First-principles data

Formula, Symmetry, Functional, ΔHf [eV per atom]
K2MgGeCl6, R-3, DFT (PBEsol), -1.64